Relaxed structures from a DFT study of interstitial H near the interface of HfO2 on GaN(0001)

They can include metastable forms and reference structures, such as a clean host or a free molecule. Learned potentials proposed many of the starting structures, and made any amorphous part.

A periodic cell (Ga75H5Hf36N75O73, net moment 1 μB), relaxed in r2SCAN:
264
Lattice="11.4785 0 0 -0.4415 11.47 0 0.3635 -0.1144 23.3649" pbc="T T T"
N 8.958 2.604 0.045
N 6.722 0.424 0.062
N 0.579 1.591 0.149
N 5.782 3.378 0.053
N 2.571 3.976 0.106
N 10.985 4.726 0.113
N 4.9 6.378 0.09
N 1.837 7.022 0.126
N 10.258 7.871 0.073
N 1.003 10.25 0.096
N 8.019 5.635 0.245
N 7.009 8.637 0.188
N 4.172 9.344 0.193
N 9.335 10.928 0.305
N 3.677 0.974 0.363
Ga 4.38 4.569 0.719
Ga 0.558 8.428 0.701
Ga 8.824 9.079 0.715
Ga 8.488 0.848 0.768
Ga 10.738 2.915 0.8
Ga 7.554 3.787 0.767
Ga 1.259 5.262 0.798
Ga 9.842 6.105 0.811
Ga 5.847 10.081 0.834
Ga 2.806 10.591 0.766
Ga 5.401 1.627 0.866
Ga 2.25 2.193 0.895
Ga 6.642 6.858 0.935
Ga 3.561 7.604 0.882
Ga -0.335 11.392 0.973
N 8.471 0.764 2.734
N 7.578 3.815 2.736
N 4.446 4.574 2.709
N 0.513 8.393 2.695
N 8.885 9.137 2.71
N 5.382 1.543 2.795
N 2.269 2.257 2.823
N 10.679 3.004 2.769
N 1.356 5.318 2.753
N 9.779 6.102 2.762
N 6.667 6.856 2.836
N 3.579 7.62 2.806
N 5.827 9.977 2.785
N 2.73 10.665 2.751
N -0.373 11.417 2.867
Ga 6.716 0.274 3.423
Ga 3.611 0.978 3.405
Ga 8.904 2.535 3.402
Ga 5.801 3.336 3.391
Ga 2.697 4.06 3.4
Ga 11.082 4.801 3.409
Ga 8.023 5.588 3.422
Ga 4.89 6.335 3.425
Ga 1.796 7.106 3.397
Ga 10.224 7.894 3.378
Ga 7.133 8.667 3.406
Ga 4.059 9.418 3.402
Ga 0.981 10.14 3.423
Ga 9.31 10.914 3.405
Ga 0.503 1.75 3.459
N 5.805 3.311 5.346
N 10.212 7.885 5.349
N 6.702 0.24 5.366
N 3.6 0.99 5.356
N 0.494 1.761 5.398
N 8.898 2.527 5.367
N 2.702 4.065 5.359
N 11.086 4.817 5.372
N 8.011 5.593 5.373
N 4.909 6.355 5.371
N 1.807 7.113 5.359
N 7.13 8.649 5.364
N 4.044 9.406 5.357
N 0.948 10.159 5.377
N 9.323 10.927 5.362
Ga 8.461 0.739 6.015
Ga 5.37 1.512 5.967
Ga 2.271 2.268 5.982
Ga 10.656 3.042 6.035
Ga 7.575 3.806 5.995
Ga 4.472 4.572 5.987
Ga 1.37 5.332 6.008
Ga 9.776 6.106 6.013
Ga 6.678 6.871 6.006
Ga 3.576 7.63 5.994
Ga 0.486 8.382 6.02
Ga 8.891 9.15 6.021
Ga 5.805 9.922 5.996
Ga 2.717 10.675 5.996
Ga 11.09 11.438 6
N 5.376 1.496 7.911
N 2.268 2.269 7.932
N 4.48 4.571 7.934
N 5.792 9.916 7.949
N 2.705 10.678 7.948
N 11.528 -0.013 7.96
N 8.46 0.724 7.976
N 10.662 3.047 8.014
N 7.582 3.8 7.952
N 1.366 5.335 7.98
N 9.764 6.103 7.983
N 6.67 6.878 7.974
N 3.566 7.631 7.959
N 0.469 8.384 7.986
N 8.887 9.158 7.985
Ga 3.61 1.003 8.534
Ga 5.803 3.275 8.529
Ga 2.715 4.051 8.54
Ga 6.681 0.218 8.584
Ga 0.521 1.754 8.607
Ga 8.887 2.506 8.591
Ga 7.994 5.594 8.594
Ga 4.893 6.36 8.579
Ga 1.806 7.123 8.607
Ga 7.118 8.672 8.627
Ga 4.034 9.412 8.593
Ga 0.929 10.182 8.57
Ga 9.347 10.927 8.644
Ga 11.079 4.847 8.65
Ga 10.18 7.878 8.661
N 6.684 0.204 10.541
N 3.631 1.011 10.465
N 5.811 3.256 10.46
N 2.749 4.041 10.483
N 0.919 10.195 10.515
N 0.552 1.766 10.601
N 8.886 2.478 10.577
N 7.957 5.587 10.559
N 4.862 6.365 10.552
N 1.78 7.119 10.601
N 10.159 7.871 10.638
N 7.102 8.7 10.587
N 4.017 9.42 10.558
N 9.369 10.93 10.62
N 11.078 4.859 10.681
Ga 2.362 2.273 11.124
Ga 10.66 3.033 11.102
Ga 7.542 3.774 11.074
Ga 4.516 4.535 11.083
Ga 1.446 5.281 11.135
Ga 6.645 6.918 11.102
Ga 0.446 8.444 11.129
Ga 2.692 10.721 11.081
Ga 8.429 0.663 11.159
Ga 5.383 1.498 11.156
Ga 3.547 7.659 11.182
Ga 11.566 -0.022 11.269
Ga 9.672 6.114 11.349
Ga 5.752 9.947 11.276
Ga 8.86 9.162 11.36
O 4.833 4.262 12.92
O 2.072 5.254 12.945
H 8.822 9.243 12.914
O 2.491 11.046 12.869
O 5.353 1.307 12.965
O 2.513 2.408 13.034
O 10.578 2.822 12.982
O 7.534 3.647 12.958
O 6.366 6.993 12.959
O 0.605 8.641 13.012
O 8.3 0.586 13.113
O 9.136 6.171 13.135
O 3.357 7.867 13.083
O 0.316 0.093 13.16
O 5.591 9.951 13.15
Hf 8.807 2.386 13.912
Hf 1.512 7.035 13.871
Hf 0.714 1.94 13.985
Hf 6.43 5.21 13.966
Hf 3.922 0.833 14.167
Hf 5.094 8.102 14.176
Hf 3.352 4.35 14.306
Hf 1.235 10.188 14.332
O 4.72 6.031 14.621
O 11.416 5.949 14.659
Hf 6.871 11.076 14.673
O 6.809 9.003 14.974
Hf 9.429 6.246 15.065
O 1.896 0.822 15.165
O 1.511 3.398 15.22
O 8.729 4.042 15.203
O 3.088 10.425 15.158
O 10.439 1.894 15.426
O 2.415 5.899 15.405
O 7.726 1.638 15.522
O 4.03 2.58 15.454
H 7.725 4.01 15.49
O 1.453 8.254 15.475
O 5.537 0.39 15.554
O 7.449 6.367 15.592
O 6.26 4.095 15.706
O -0.12 10.159 15.817
O 8.572 10.709 15.876
O 4.303 8.372 16.122
O 9.709 7.955 16.227
Hf 0.706 4.937 16.317
Hf 10.74 0.16 16.673
Hf 5.994 2.206 16.709
Hf 7.82 8.828 16.657
O 10.025 5.21 16.82
Hf 4.185 10.392 16.858
Hf 2.532 2.234 17.037
Hf 2.997 7.107 16.983
Hf 9.411 3.082 17.078
O 6.247 10.187 17.105
Hf 0.032 8.589 17.209
O 4.67 5.801 17.266
O 2.432 4.368 17.381
Hf 6.679 5.474 17.445
O 0.734 6.582 17.505
O 0.866 1.195 17.552
O 7.543 3.416 17.638
O 11.447 3.595 17.644
O 3.566 0.531 17.693
O 6.866 7.513 17.923
O 2.07 8.904 17.852
O 9.833 1.376 18.103
O 4.459 2.856 18.076
O 10.657 10.214 18.201
O 6.122 0.919 18.332
O 8.208 9.577 18.654
Hf 3.826 4.737 18.819
O 8.462 5.835 18.767
O 4.447 9.816 18.831
Hf 10.439 5.637 18.85
O 3.123 6.738 19.031
O 10.492 7.667 19.09
Hf 11.59 2.247 19.217
Hf 6.386 10.573 19.156
O 2.215 2.665 19.308
O 5.874 4.888 19.265
Hf 4.309 1.18 19.621
O 10.043 3.685 19.57
Hf 7.911 7.596 19.718
Hf 2.875 8.922 19.708
Hf 9.655 10.493 19.948
O 2.367 10.722 20.341
O 8.356 0.168 20.424
O 11.41 0.577 20.353
O 6.448 8.93 20.441
O 1.446 5.099 20.643
O 5.703 0.07 20.721
O 5.541 2.522 20.675
O 1.372 7.875 20.826
O 3.933 4.701 20.979
O 10.112 5.884 21.017
O 9.059 8.743 20.977
O 4.013 7.91 21.111
O 7.93 3.421 21.246
Hf 6.154 4.426 21.187
O 6.923 6.465 21.172
O 11.192 9.858 21.213
O 2.965 1.486 21.343
O 0.215 2.903 21.256
Hf 10.864 7.838 21.292
Hf 2.658 6.44 21.439
Hf 7.084 1.344 21.487
Hf 2.173 3.349 21.464
Hf 1.469 -0.072 21.629
Hf 9.979 3.912 21.642
Hf 5.79 8.033 22.072
H 8.273 5.765 22.621
H 3.998 0.958 22.71
H 9.797 10.822 22.658

A periodic cell (Ga75H5Hf36N75O73, charge +1), relaxed in r2SCAN:
264
Lattice="11.4785 0 0 -0.4415 11.47 0 0.3635 -0.1144 23.3649" pbc="T T T"
N 6.713 0.416 0.08
N 8.94 2.599 0.076
N 5.767 3.377 0.077
N 2.559 3.973 0.118
N 10.972 4.721 0.143
N 4.884 6.375 0.111
N 1.828 7.021 0.143
N 10.247 7.866 0.087
N 0.992 10.247 0.107
N 0.569 1.59 0.172
N 6.997 8.63 0.195
N 4.159 9.338 0.203
N 8.007 5.63 0.262
N 9.325 10.925 0.32
N 3.664 0.973 0.367
Ga 4.362 4.565 0.73
Ga 0.548 8.425 0.704
Ga 8.814 9.074 0.718
Ga 8.478 0.841 0.785
Ga 10.727 2.908 0.817
Ga 7.537 3.784 0.784
Ga 1.251 5.258 0.808
Ga 9.83 6.105 0.826
Ga 5.836 10.072 0.839
Ga 2.795 10.59 0.767
Ga 5.387 1.623 0.873
Ga 2.242 2.195 0.902
Ga 6.629 6.855 0.941
Ga 3.548 7.601 0.894
Ga -0.341 11.387 0.982
N 8.465 0.759 2.749
N 4.439 4.57 2.724
N 0.509 8.389 2.705
N 8.88 9.132 2.718
N 5.377 1.537 2.803
N 2.265 2.253 2.834
N 10.674 2.999 2.786
N 7.571 3.811 2.753
N 1.353 5.314 2.767
N 9.773 6.098 2.778
N 6.661 6.851 2.844
N 3.574 7.617 2.818
N 5.822 9.971 2.793
N 2.727 10.662 2.757
N -0.378 11.412 2.878
Ga 6.71 0.268 3.427
Ga 3.607 0.974 3.408
Ga 8.899 2.531 3.41
Ga 5.794 3.33 3.398
Ga 2.692 4.055 3.407
Ga 11.079 4.797 3.414
Ga 8.017 5.584 3.428
Ga 4.886 6.33 3.43
Ga 1.792 7.102 3.401
Ga 10.22 7.892 3.381
Ga 7.129 8.662 3.408
Ga 4.055 9.415 3.406
Ga 0.978 10.136 3.424
Ga 9.306 10.908 3.41
Ga 0.5 1.744 3.465
N 6.702 0.235 5.371
N 3.601 0.986 5.36
N 0.495 1.756 5.405
N 8.898 2.523 5.375
N 5.805 3.305 5.353
N 2.704 4.059 5.367
N 11.089 4.812 5.378
N 8.011 5.588 5.381
N 4.91 6.349 5.377
N 1.812 7.108 5.366
N 10.214 7.882 5.354
N 7.131 8.643 5.366
N 4.047 9.401 5.364
N 0.951 10.156 5.38
N 9.323 10.922 5.367
Ga 8.461 0.734 6.015
Ga 5.371 1.506 5.971
Ga 2.274 2.262 5.984
Ga 10.657 3.037 6.034
Ga 7.574 3.8 5.998
Ga 4.475 4.567 5.991
Ga 1.375 5.327 6.007
Ga 9.778 6.102 6.009
Ga 6.679 6.867 6.006
Ga 3.582 7.625 5.997
Ga 0.491 8.378 6.015
Ga 8.89 9.146 6.021
Ga 5.81 9.917 6
Ga 2.72 10.672 5.995
Ga 11.091 11.432 5.999
N 5.383 1.488 7.915
N 2.276 2.262 7.933
N 4.489 4.564 7.937
N 2.715 10.675 7.946
N 11.533 -0.02 7.957
N 8.465 0.72 7.973
N 10.669 3.042 8.012
N 7.586 3.793 7.955
N 1.38 5.329 7.979
N 9.775 6.1 7.976
N 6.679 6.869 7.972
N 3.583 7.623 7.965
N 0.484 8.379 7.978
N 8.89 9.151 7.983
N 5.807 9.908 7.952
Ga 3.618 0.997 8.542
Ga 5.807 3.266 8.534
Ga 2.727 4.041 8.54
Ga 6.69 0.212 8.59
Ga 0.529 1.746 8.6
Ga 8.892 2.498 8.587
Ga 11.091 4.843 8.633
Ga 8.005 5.59 8.585
Ga 4.91 6.347 8.586
Ga 1.819 7.119 8.596
Ga 10.193 7.878 8.644
Ga 7.125 8.657 8.638
Ga 4.046 9.413 8.585
Ga 0.939 10.179 8.562
Ga 9.349 10.922 8.639
N 6.698 0.197 10.542
N 3.641 1.006 10.472
N 5.814 3.245 10.464
N 2.76 4.03 10.482
N 7.986 5.58 10.543
N 4.033 9.426 10.545
N 0.933 10.192 10.502
N 0.558 1.76 10.587
N 8.895 2.476 10.568
N 4.889 6.342 10.562
N 1.808 7.119 10.591
N 10.184 7.877 10.608
N 7.113 8.669 10.598
N 9.37 10.925 10.609
N 11.102 4.857 10.651
Ga 2.365 2.263 11.132
Ga 10.671 3.03 11.079
Ga 7.549 3.776 11.05
Ga 4.521 4.514 11.11
Ga 1.466 5.28 11.107
Ga 6.675 6.881 11.145
Ga 3.588 7.66 11.137
Ga 0.465 8.442 11.113
Ga 2.701 10.716 11.085
Ga 11.57 -0.032 11.246
Ga 8.44 0.662 11.174
Ga 5.394 1.485 11.174
Ga 9.703 6.122 11.298
Ga 5.772 9.936 11.274
Ga 8.876 9.154 11.353
O 7.491 3.659 12.922
O 4.763 4.172 12.941
O 2.011 5.265 12.938
H 8.859 9.23 12.905
O 2.477 11.024 12.872
O 5.364 1.249 12.981
O 2.491 2.387 13.034
O 10.596 2.873 12.953
O 6.445 6.85 12.997
O 3.454 7.896 13.046
O 0.652 8.602 12.989
O 0.298 0.064 13.13
O 8.309 0.606 13.106
O 9.319 6.208 13.099
O 5.646 9.9 13.143
H 11.315 5.221 13.815
Hf 1.734 7.115 13.832
Hf 8.8 2.469 13.909
Hf 0.67 1.908 13.979
Hf 6.371 5.035 14.08
Hf 3.903 0.807 14.174
Hf 5.218 8.022 14.188
Hf 3.295 4.293 14.333
Hf 1.189 10.197 14.339
O 11.434 5.848 14.546
O 4.655 6.012 14.576
Hf 6.874 11.09 14.636
O 6.853 8.998 14.984
O 8.929 4.101 15.073
Hf 9.313 6.206 15.05
O 1.842 0.809 15.176
O 1.422 3.426 15.161
O 3.035 10.44 15.184
O 10.443 1.836 15.369
O 2.386 5.891 15.414
O 1.417 8.246 15.447
O 7.726 1.698 15.514
O 3.935 2.517 15.457
O 5.542 0.368 15.559
O 7.369 6.293 15.554
O 5.999 4.068 15.791
O 11.312 10.148 15.815
O 8.537 10.744 15.886
O 4.294 8.356 16.082
O 9.683 7.931 16.214
Hf 0.706 4.911 16.374
Hf 10.71 0.18 16.686
Hf 5.996 2.197 16.724
Hf 7.84 8.879 16.693
O 10.013 5.289 16.824
Hf 9.351 3.128 16.918
Hf 4.167 10.353 16.86
Hf 2.981 7.102 16.993
Hf 2.521 2.162 17.064
O 6.219 10.158 17.134
Hf 0 8.581 17.197
O 4.624 5.824 17.3
O 2.407 4.305 17.357
Hf 6.637 5.439 17.437
O 0.754 6.603 17.452
O 0.827 1.202 17.575
O 7.522 3.439 17.594
O 11.348 3.608 17.648
O 3.542 0.488 17.727
O 2.075 8.905 17.833
O 6.895 7.49 17.892
O 9.78 1.429 18.043
O 4.408 2.806 18.112
O 10.626 10.197 18.203
O 6.122 0.916 18.366
O 8.189 9.577 18.677
Hf 3.796 4.704 18.823
O 8.401 5.784 18.799
Hf 10.358 5.601 18.871
O 4.425 9.813 18.85
O 3.05 6.7 19.05
O 10.483 7.632 19.088
Hf 11.509 2.257 19.227
Hf 6.37 10.563 19.171
O 2.105 2.738 19.34
O 5.835 4.839 19.258
Hf 4.314 1.123 19.656
O 10.029 3.701 19.652
Hf 7.88 7.571 19.728
Hf 2.847 8.904 19.711
Hf 9.641 10.473 19.964
O 11.395 0.557 20.332
O 8.353 0.157 20.442
O 6.43 8.906 20.442
O 2.355 10.705 20.358
O 5.524 2.491 20.707
O 5.702 0.039 20.754
O 1.345 5.118 20.755
O 1.356 7.888 20.847
O 3.883 4.688 20.966
O 9.042 8.717 20.976
O 10.033 5.898 21.052
O 3.998 7.898 21.108
Hf 6.129 4.396 21.187
O 6.876 6.443 21.175
O 11.164 9.848 21.24
O 2.94 1.48 21.329
O 11.641 2.856 21.301
O 7.906 3.409 21.273
Hf 10.844 7.815 21.295
Hf 2.63 6.428 21.45
Hf 7.087 1.33 21.505
Hf 2.108 3.337 21.464
Hf 1.446 -0.078 21.625
Hf 9.96 3.921 21.689
Hf 5.763 8.019 22.075
H 8.263 5.759 22.637
H 3.981 0.962 22.714
H 9.789 10.821 22.673

A periodic cell (Ga75H5Hf36N75O73, charge +1), relaxed in r2SCAN:
264
Lattice="11.4785 0 0 -0.4415 11.47 0 0.3635 -0.1144 23.3649" pbc="T T T"
N 6.723 0.427 0.078
N 8.955 2.609 0.065
N 5.783 3.388 0.07
N 2.568 3.984 0.114
N 10.983 4.729 0.129
N 4.894 6.385 0.112
N 1.836 7.03 0.139
N 10.257 7.878 0.095
N 1.002 10.256 0.106
N 0.577 1.597 0.165
N 7.005 8.641 0.203
N 4.168 9.35 0.209
N 8.015 5.643 0.265
N 9.334 10.932 0.318
N 3.675 0.983 0.372
Ga 4.375 4.575 0.728
Ga 0.558 8.436 0.711
Ga 8.821 9.085 0.723
Ga 8.489 0.853 0.78
Ga 10.736 2.919 0.811
Ga 7.555 3.794 0.779
Ga 1.259 5.269 0.805
Ga 9.841 6.11 0.822
Ga 5.844 10.086 0.843
Ga 2.804 10.6 0.771
Ga 5.4 1.634 0.871
Ga 2.248 2.203 0.9
Ga 6.639 6.864 0.946
Ga 3.556 7.612 0.894
Ga -0.335 11.395 0.982
N 8.471 0.77 2.746
N 7.578 3.822 2.749
N 4.444 4.581 2.72
N 0.514 8.401 2.707
N 8.884 9.143 2.721
N 5.382 1.549 2.801
N 2.268 2.264 2.831
N 10.679 3.01 2.781
N 1.356 5.325 2.763
N 9.779 6.107 2.775
N 6.666 6.863 2.848
N 3.577 7.627 2.818
N 5.827 9.983 2.795
N 2.729 10.673 2.759
N -0.373 11.423 2.877
Ga 6.715 0.281 3.426
Ga 3.611 0.985 3.407
Ga 8.905 2.541 3.409
Ga 5.799 3.342 3.395
Ga 2.695 4.066 3.405
Ga 11.083 4.807 3.414
Ga 8.022 5.595 3.428
Ga 4.888 6.341 3.429
Ga 1.794 7.112 3.403
Ga 10.224 7.901 3.383
Ga 7.132 8.674 3.411
Ga 4.057 9.427 3.405
Ga 0.981 10.147 3.429
Ga 9.31 10.92 3.41
Ga 0.503 1.756 3.464
N 5.804 3.318 5.349
N 6.703 0.248 5.369
N 3.6 0.997 5.358
N 0.494 1.768 5.404
N 8.899 2.534 5.374
N 2.7 4.072 5.364
N 11.086 4.824 5.378
N 8.011 5.601 5.38
N 4.907 6.363 5.376
N 1.806 7.12 5.366
N 10.213 7.892 5.355
N 7.13 8.658 5.369
N 4.043 9.414 5.362
N 0.949 10.166 5.384
N 9.324 10.934 5.367
Ga 11.532 -0.025 6.002
Ga 8.461 0.745 6.016
Ga 5.37 1.518 5.967
Ga 2.272 2.274 5.982
Ga 10.657 3.049 6.037
Ga 7.574 3.812 5.994
Ga 4.471 4.579 5.987
Ga 1.37 5.339 6.011
Ga 9.776 6.114 6.014
Ga 6.677 6.88 6.004
Ga 3.575 7.639 5.995
Ga 0.487 8.389 6.023
Ga 8.892 9.158 6.022
Ga 5.805 9.932 5.997
Ga 2.718 10.683 5.999
N 5.377 1.501 7.909
N 2.272 2.275 7.93
N 7.582 3.805 7.949
N 4.481 4.578 7.931
N 5.792 9.927 7.947
N 2.708 10.685 7.949
N 11.53 -0.006 7.959
N 8.462 0.731 7.974
N 10.666 3.056 8.015
N 1.366 5.341 7.982
N 9.765 6.111 7.983
N 6.67 6.888 7.97
N 3.564 7.64 7.957
N 0.471 8.391 7.988
N 8.892 9.165 7.984
Ga 3.613 1.01 8.538
Ga 5.803 3.279 8.524
Ga 2.717 4.055 8.537
Ga 6.683 0.228 8.588
Ga 0.527 1.76 8.604
Ga 8.889 2.511 8.587
Ga 11.08 4.856 8.649
Ga 7.992 5.601 8.582
Ga 4.891 6.368 8.57
Ga 1.807 7.13 8.607
Ga 7.12 8.685 8.618
Ga 4.036 9.42 8.594
Ga 0.932 10.191 8.571
Ga 9.349 10.937 8.646
Ga 10.182 7.885 8.662
N 6.69 0.216 10.54
N 3.636 1.018 10.466
N 5.809 3.26 10.45
N 2.749 4.046 10.476
N 7.95 5.596 10.542
N 4.859 6.373 10.538
N 0.924 10.203 10.511
N 0.559 1.774 10.588
N 8.89 2.489 10.565
N 1.781 7.126 10.595
N 10.162 7.875 10.638
N 7.107 8.715 10.571
N 4.02 9.426 10.556
N 9.373 10.942 10.617
N 11.077 4.87 10.676
Ga 2.367 2.279 11.131
Ga 10.667 3.037 11.093
Ga 7.54 3.779 11.055
Ga 4.517 4.542 11.072
Ga 1.45 5.286 11.128
Ga 6.641 6.937 11.068
Ga 0.45 8.454 11.127
Ga 2.698 10.729 11.085
Ga 8.434 0.676 11.171
Ga 5.386 1.506 11.166
Ga 3.547 7.666 11.184
Ga 11.573 -0.013 11.265
Ga 9.659 6.119 11.339
Ga 5.756 9.958 11.274
Ga 8.862 9.174 11.357
O 7.527 3.675 12.933
O 4.84 4.288 12.899
O 2.063 5.262 12.935
O 6.361 7.037 12.924
H 8.818 9.247 12.91
O 2.508 11.046 12.872
O 5.361 1.311 12.974
O 2.523 2.42 13.034
O 10.602 2.813 12.955
O 0.612 8.631 13.006
O 0.339 0.089 13.143
O 8.312 0.611 13.104
O 9.104 6.163 13.12
O 3.364 7.864 13.08
O 5.606 9.958 13.143
Hf 8.822 2.457 13.916
Hf 6.48 5.279 13.9
Hf 1.518 7.036 13.884
Hf 0.711 1.933 13.995
Hf 3.934 0.827 14.183
Hf 5.087 8.117 14.189
Hf 3.363 4.342 14.287
Hf 1.242 10.19 14.332
O 4.764 6.027 14.616
Hf 6.893 11.1 14.645
O 11.423 5.955 14.662
O 6.797 9.019 14.993
O 8.903 4.062 15.139
Hf 9.425 6.169 15.061
O 1.913 0.812 15.161
O 1.523 3.399 15.219
O 3.106 10.409 15.153
O 10.474 1.842 15.392
O 2.438 5.895 15.398
O 7.732 1.671 15.522
O 4.032 2.577 15.468
O 1.455 8.256 15.479
O 5.559 0.367 15.574
H 7.203 3.846 15.6
O 6.237 4.039 15.644
O 7.432 6.317 15.575
O -0.131 10.155 15.803
O 8.557 10.718 15.885
O 4.3 8.348 16.134
O 9.698 7.928 16.243
Hf 0.713 4.936 16.323
Hf 10.742 0.169 16.682
Hf 7.836 8.854 16.663
Hf 5.973 2.127 16.78
O 10.023 5.237 16.878
Hf 4.181 10.353 16.872
Hf 2.529 2.237 17.047
Hf 9.401 3.115 16.984
Hf 2.988 7.087 17.003
Hf 0.016 8.586 17.187
O 6.231 10.162 17.158
O 4.69 5.783 17.271
O 2.435 4.385 17.391
Hf 6.697 5.505 17.481
O 0.746 6.589 17.508
O 0.883 1.168 17.565
O 7.528 3.446 17.586
O 11.447 3.553 17.586
O 3.605 0.541 17.687
O 2.089 8.904 17.849
O 6.894 7.513 17.93
O 9.827 1.405 18.072
O 4.458 2.848 18.096
O 10.658 10.201 18.2
O 6.16 0.924 18.384
O 8.215 9.574 18.674
Hf 3.841 4.727 18.828
O 8.449 5.825 18.817
Hf 10.433 5.65 18.874
O 4.433 9.842 18.868
O 3.13 6.729 19.046
O 10.476 7.671 19.119
Hf 11.568 2.25 19.201
Hf 6.392 10.554 19.186
O 2.19 2.689 19.314
O 5.883 4.878 19.28
O 10.078 3.714 19.588
Hf 4.302 1.141 19.662
Hf 7.929 7.598 19.744
Hf 2.86 8.928 19.718
Hf 9.665 10.486 19.954
O 11.41 0.576 20.341
O 2.367 10.744 20.341
O 8.365 0.161 20.441
O 6.451 8.916 20.453
O 5.538 2.508 20.697
O 1.415 5.117 20.684
O 5.706 0.055 20.756
O 1.372 7.882 20.837
O 3.926 4.704 20.983
O 9.062 8.751 21.009
O 10.094 5.897 21.054
O 4.01 7.921 21.122
Hf 6.16 4.412 21.198
O 6.916 6.461 21.194
O 11.199 9.862 21.226
O 2.964 1.495 21.349
O 11.686 2.884 21.268
O 7.938 3.415 21.254
Hf 10.865 7.84 21.312
Hf 2.66 6.442 21.449
Hf 7.094 1.336 21.497
Hf 2.155 3.357 21.459
Hf 1.459 -0.057 21.631
Hf 9.988 3.92 21.651
Hf 5.784 8.026 22.082
H 8.273 5.768 22.639
H 3.995 0.969 22.72
H 9.793 10.826 22.67
